Simulation summary

Crystal  Symmetry  Method  Bulk modulus B<sub>0</sub> [GPa]
tetragonal intermetallic Nb<sub>8</sub>Re  I4/mmm, No. 139  GFN1-xTB (tight binding)  100